DFT results

Formula & Symmetry & Case & Method & Result & experiment \\
\hline
LiCdPO4 & No. 82 & - & r2SCAN & D_calc 3.854 g/cm^3; average nearest-neighbor distance ⟨dNN⟩ 1.698 Å; lattice parameter a 4.979 Å; c-axis length 7.450 Å; mean distance between the lithium site and the 4 closest atoms 1.965 Å & - \\
RuPtO4 & No. 65 & under biaxial strain of +2.4% in the (001) plane & HSE06 & mean atomic volume 10.8 Å³ per atom & - \\
Rh4NiRuAl6 & No. 139 & - & PET-OMat-S (machine-learned potential) & GH 91.30 GPa; VRH-averaged elastic modulus E 235.4 GPa; elastic constant C11 317.3 GPa; elastic constant C12 98.03 GPa; elastic constant C13 146.2 GPa; elastic constant C33 259.8 GPa & - \\
Cs2KMoBr6 & Fm-3m & on the lattice of Cs2KMoCl6 & HSE06 & average nearest-neighbor distance ⟨dNN⟩ 2.844 Å; average Br-site bond length (first coordination sphere) 2.542 Å & - \\
AlInGaBAs4 & No. 6 & P = 3 GPa & vdW-DF-C09 & mean atomic volume 21.2 Å³ per atom & - \\
CsIF6 & R-3 & -1% biaxial strain in the (10-10) plane & G0W0+BSE & electron–hole binding energy of the lowest direct excitonic state 2.248 eV; optical gap (lowest bright exciton) 5.124 eV; n(589 nm) with excitonic effects 1.597 & - \\
LaAlTe2 & Pm & - & r2SCAN & conduction-band effective mass 0.42 m_0 & - \\
wurtzite zinc oxide & No. 186 & - & HSE06 & computed Eg^dir 2.514 eV & band gap 3.2 eV (300 K) \\
Sr3Ti2ZrO9 & P-3m1 & -1.2% biaxial strain in the (0001) plane & HSE06 & computed Eg^dir 3.974 eV & - \\
RbH2SeI & Pmma & - & r2SCAN & computed VBM–CBM gap 4.08 eV & - \\
ScTi5 & No. 189 & - & r2SCAN & mean atomic volume 18.3 Å³ per atom & - \\
Sr3La2O5Te & No. 123 & - & r2SCAN & conduction-band effective mass 0.38 m_0 & - \\